DFT results

PBEsol run on GaInLu4N6 [#10] (remark: doubtful) finished: ε∞ (isotropic average) = 9.719, isotropically averaged refractive index n(λ → ∞) = 3.118
r²SCAN run on Nb4Rh4Sn3Sb [P-43m], +1% biaxial strain in the (111) plane, other dimensions held finished: softest optical mode frequency at q = 0 (negative if unstable) = 68.86 cm⁻¹
TM run on GaIn2As2Sb [#156] finished: cell volume per atom = 28.2 Å³/atom
HSE06 run on Mo4Ag [P-1] finished: calculated E_gap = 0.00 eV
PET-OMAD-S (machine-learned potential) run on In4N2PAs [#6], +6.75% shear strain between [010] and [001] finished: strain energy per atom = 8.959 meV per atom, shear component of the stress tensor = 1.978 GPa
PBEsol run on Sn2AuCu3 [#164] (remark: without LO-TO splitting) finished: highest Γ-point phonon frequency = 178 cm⁻¹
optB88-vdW run on HgSrAsI [#166] (remark: without LO-TO splitting) finished: highest Γ-point phonon frequency = 161 cm⁻¹
WC run on KRb2TeH [#123] finished: Debye characteristic temperature from elastic data = 185.3 K
PET-OMAD-S (machine-learned potential) run on K4SSe [#166] finished: shear modulus (VRH average) = 9.65 GPa, E_VRH = 24.56 GPa, c11 = 30.24 GPa, c12 = 11.66 GPa, c13 = 12.05 GPa, c33 = 29.64 GPa
r²SCAN run on BiK2LiBr6 [#148], on the lattice of LiK2BiCl6 (remark: without LO-TO splitting) finished: highest Γ-point phonon frequency = 306 cm⁻¹
MACE-MPA-0 (machine-learned potential) run on InAlO2 [#107] finished: cell volume per atom = 15.5 Å³/atom
LDA run on anti-NiAs-type niobium nitride, +0.8% uniaxial strain along [0001] finished: calculated E_gap = 0.00 eV; vs experiment: unstrained NbN (phase not stated): band gap = 0 eV (a metal, no gap)
optB88-vdW run on CdCuLu [#194] finished: E_f = -0.21 eV/atom
LDA run on NbTaLu2Se8 [#3] (remark: doubtful: the gap is so narrow that the bands may be inverted) finished: CBM effective mass = 1.02 m₀
SevenNet-0 (machine-learned potential) run on Ga5N2As2Sb [#160], -1% biaxial strain in the (0001) plane finished: softest optical mode frequency at q = 0 (negative if unstable) = 27.09 cm⁻¹
PBEsol+DMFT run on Ag5Ni [#65] finished: largest long-lived d-shell local moment in the paramagnetic state = 0.448 Bohr magnetons, highest instantaneous on-site magnetic moment of the d electrons = 0.992 Bohr magnetons, mass enhancement factor = 2.005
PBEsol run on Co4Pd3Ni [#21] finished: compression modulus = 216 GPa
PBEsol run on MgPbSSe [#115] finished: softest optical mode frequency at q = 0 (negative if unstable) = -44.87 cm⁻¹
vdW-DF2 run on ZnMg3O4 [#47], -1.2% biaxial strain in the (001) plane finished: strain energy per atom = 3.082 meV per atom, ⟨σ∥⟩ (tension positive) = -4.036 GPa
rVV10 run on Zn2Pd2La4BC [#139], -2.4% uniaxial strain along [100] finished: calculated E_gap = 0.00 eV
PET-OMat-S (machine-learned potential) run on Mg3La3Cu2AuZn3 [Imm2] finished: E_f = -0.33 eV/atom
HISS run on MoWSnS6 [#8] finished: calculated E_gap = 1.08 eV
HSE06 run on Ca2SrBaO2Te2 [#156], +2.4% biaxial strain in the (0001) plane finished: calculated E_gap = 3.04 eV
PBEsol run on GaAgGeSe4 [#82], -1.2% uniaxial strain along [100] (remark: doubtful) finished: total (electronic + ionic) dielectric constant = 12.5